{"compound": "ionizing collision of an electron with a free SiHFCl₂ molecule producing SiHFCl + Cl⁺ + 2e", "method": "PBE0-D3(BJ)//ωB97X-D3(BJ)", "remark": "not checked against measurements", "thermochemical threshold Eth(0 K) [eV]": 17.73}
{"compound": "the gas-phase ion-pair formation e⁻ + ZrCl2 → ZrCl⁺ + Cl⁻ + e⁻", "method": "ωB97M-V//ωB97X-D3(BJ)", "remark": "not checked against measurements", "thermochemical threshold Eth(0 K) [eV]": 8.29}
{"compound": "gas-phase dissociative ionization e⁻ + Ru(MeCp)2 → Ru(MeCp) + MeCp⁺ + 2 e⁻", "method": "B2GP-PLYP-D3(BJ)//ωB97X-D3(BJ)", "remark": "not checked against measurements; a ground state's spin is unsure", "thermochemical threshold Eth(0 K) [eV]": 14.17}
{"compound": "the gas-phase dissociative ionization e⁻ + SiH2(OSiMe3) → SiH(OSiMe3)⁺ + H + 2 e⁻", "method": "CCSD(T)//ωB97X-D3(BJ)", "remark": "not checked against measurements", "thermochemical threshold Eth(0 K) [eV]": 10.44}
{"compound": "the gas-phase dissociative electron attachment e⁻ + AlCl(OtBu) → AlCl⁻ + OtBu", "method": "B2GP-PLYP-D3(BJ)//ωB97X-D3(BJ)", "remark": "not checked against measurements", "thermochemical threshold Eth(0 K) [eV]": 2.92}
{"compound": "gas-phase DI channel e⁻ + CuCl(N₂) → 2e⁻ + Cu(N₂)⁺ + Cl", "method": "ωB97M-V//ωB97X-D3(BJ)", "remark": "not checked against measurements", "thermochemical threshold Eth(0 K) [eV]": 11.43}
{"compound": "gas-phase dissociative ionization e⁻ + ZrCl2(NMe2)2 → ZrCl(NMe2)2 + Cl⁺ + 2 e⁻", "method": "PBE0-D3(BJ)//ωB97X-D3(BJ)", "remark": "not checked against measurements", "thermochemical threshold Eth(0 K) [eV]": 18.12}
{"compound": "ionizing collision of an electron with a free RhOCl molecule producing RhCl + O⁺ + 2e", "method": "B2GP-PLYP-D3(BJ)//ωB97X-D3(BJ)", "remark": "not checked against measurements", "thermochemical threshold Eth(0 K) [eV]": 17.69}
{"compound": "gas-phase dissociative electron attachment e⁻ + WOCl4(PMe3) → WOCl3(PMe3)⁻ + Cl", "method": "ωB97M-V//ωB97X-D3(BJ)", "remark": "not checked against measurements; far from the other functionals", "thermochemical threshold Eth(0 K) [eV]": 0.17}
{"compound": "gas-phase dissociative electron attachment e⁻ + SiF3(StBu) → SiF2(StBu) + F⁻", "method": "PBE0-D3(BJ)//ωB97X-D3(BJ)", "remark": "not checked against measurements", "thermochemical threshold Eth(0 K) [eV]": 3.36}
{"compound": "the gas-phase dissociative electron attachment e⁻ + CH2ClCH2Cl → CH2Cl⁻ + CH2Cl", "system": "parent molecule: 1,2-dichloroethane", "method": "PBE0-D3(BJ)//ωB97X-D3(BJ)", "remark": "not checked against measurements", "thermochemical threshold Eth(0 K) [eV]": 3.05}
{"compound": "electron-attachment-induced cleavage of vapor-phase NiF₂ into neutral NiF and the atomic fluorine anion", "method": "B2GP-PLYP-D3(BJ)//ωB97X-D3(BJ)", "remark": "not checked against measurements", "thermochemical threshold Eth(0 K) [eV]": 1.34}
{"compound": "dissociative attachment of a free electron to an isolated CoO molecule producing Co and O⁻", "method": "r2SCAN-D4//ωB97X-D3(BJ)", "remark": "not checked against measurements", "thermochemical threshold Eth(0 K) [eV]": 3.01}
{"compound": "the gas-phase ion-pair formation e⁻ + InMe2(OPh) → InMe(OPh)⁺ + CH3⁻ + e⁻", "method": "PBE0-D3(BJ)//ωB97X-D3(BJ)", "remark": "not checked against measurements", "thermochemical threshold Eth(0 K) [eV]": 9.31}
{"compound": "electron-attachment-induced cleavage of vapor-phase GaFI into neutral GaI and the atomic fluorine anion", "method": "PBE0-D3(BJ)//ωB97X-D3(BJ)", "remark": "not checked against measurements", "thermochemical threshold Eth(0 K) [eV]": 0.02}
{"compound": "gas-phase ion-pair formation e⁻ + SnMeF → SnMe⁺ + F⁻ + e⁻", "method": "CCSD(T)//ωB97X-D3(BJ)", "remark": "not checked against measurements", "thermochemical threshold Eth(0 K) [eV]": 8.54}
{"compound": "gas-phase ion-pair formation e⁻ + Zr(CH2tBu)Cl3 → Zr(CH2tBu)Cl2⁺ (rearranged) + Cl⁻ + e⁻", "method": "PBE0-D3(BJ)//ωB97X-D3(BJ)", "remark": "not checked against measurements", "thermochemical threshold Eth(0 K) [eV]": 7.77}
{"compound": "the gas-phase dissociative ionization e⁻ + 1-C4F8 → CF3CFCFCF2 + F⁺ + 2 e⁻", "system": "parent molecule: octafluoro-1-butene", "method": "r2SCAN-D4//ωB97X-D3(BJ)", "thermochemical threshold Eth(0 K) [eV]": 21.82}
{"compound": "electron attachment to an isolated Ir(OAc)₃ molecule with dissociation into neutral Ir(OAc)₂ and the OAc⁻ anion", "method": "PBE0-D3(BJ)//ωB97X-D3(BJ)", "remark": "not checked against measurements", "thermochemical threshold Eth(0 K) [eV]": 0.24}
{"compound": "electron-impact ion-pair formation from gas-phase TeH(SiH₃) producing TeH⁻ and SiH₃⁺", "method": "PBE0-D3(BJ)//ωB97X-D3(BJ)", "remark": "not checked against measurements", "thermochemical threshold Eth(0 K) [eV]": 8.87}
{"compound": "ionizing collision of an electron with a free CH₂I₂ molecule producing CH₂I + I⁺ + 2e", "method": "PBE0-D3(BJ)//ωB97X-D3(BJ)", "thermochemical threshold Eth(0 K) [eV]": 12.49}
{"compound": "the gas-phase ion-pair formation e⁻ + AlH3(NMe3) → AlH2(NMe3)⁺ + H⁻ + e⁻", "method": "r2SCAN-D4//ωB97X-D3(BJ)", "remark": "not checked against measurements", "thermochemical threshold Eth(0 K) [eV]": 8.28}
{"compound": "electron-attachment-induced cleavage of vapor-phase ZrH₂Cl into neutral ZrHCl and the atomic hydrogen anion", "method": "ωB97M-V//ωB97X-D3(BJ)", "remark": "not checked against measurements; a structure keeps a stray imaginary mode", "thermochemical threshold Eth(0 K) [eV]": 2.38}
{"compound": "gas-phase ion-pair formation e⁻ + WCpH → WH⁺ + Cp⁻ + e⁻", "method": "r2SCAN-D4//ωB97X-D3(BJ)", "remark": "not checked against measurements", "thermochemical threshold Eth(0 K) [eV]": 10.38}
{"compound": "gas-phase ion-pair formation e⁻ + ZnMe(OEt) → Zn(OEt)⁻ + CH3⁺ + e⁻", "method": "r2SCAN-D4//ωB97X-D3(BJ)", "remark": "not checked against measurements", "thermochemical threshold Eth(0 K) [eV]": 11.54}
{"compound": "gas-phase dissociative electron attachment e⁻ + GaMe2(NCO) → GaMe(NCO) + CH3⁻", "method": "PBE0-D3(BJ)//ωB97X-D3(BJ)", "remark": "not checked against measurements", "thermochemical threshold Eth(0 K) [eV]": 3.19}
{"compound": "gas-phase dissociative ionization e⁻ + HNMe2 → CH2NHMe⁺ + H + 2 e⁻", "system": "parent molecule: dimethylamine", "method": "r2SCAN-D4//ωB97X-D3(BJ)", "thermochemical threshold Eth(0 K) [eV]": 9.68}
{"compound": "gas-phase dissociative ionization e⁻ + SiH3(iBu) → SiH2(iBu) + H⁺ + 2 e⁻", "method": "B2GP-PLYP-D3(BJ)//ωB97X-D3(BJ)", "remark": "not checked against measurements", "thermochemical threshold Eth(0 K) [eV]": 17.40}
{"compound": "the gas-phase dissociative electron attachment e⁻ + GeCl(OH)2 → Ge(OH)2⁻ + Cl", "method": "B2GP-PLYP-D3(BJ)//ωB97X-D3(BJ)", "remark": "not checked against measurements", "thermochemical threshold Eth(0 K) [eV]": 1.77}
{"compound": "gas-phase dissociative ionization e⁻ + InBr3(thf) → InBr3 + THF⁺ + 2 e⁻", "system": "thf: tetrahydrofuran", "method": "B2GP-PLYP-D3(BJ)//ωB97X-D3(BJ)", "remark": "not checked against measurements", "thermochemical threshold Eth(0 K) [eV]": 10.49}
{"compound": "gas-phase DI channel e⁻ + ZrH₂ → 2e⁻ + ZrH⁺ + H", "method": "B2GP-PLYP-D3(BJ)//ωB97X-D3(BJ)", "remark": "not checked against measurements", "thermochemical threshold Eth(0 K) [eV]": 9.50}
{"compound": "electron-attachment-induced cleavage of vapor-phase RuO₄ into neutral RuO₃ and the atomic oxygen anion", "method": "PBE0-D3(BJ)//ωB97X-D3(BJ)", "remark": "not checked against measurements", "thermochemical threshold Eth(0 K) [eV]": 2.41}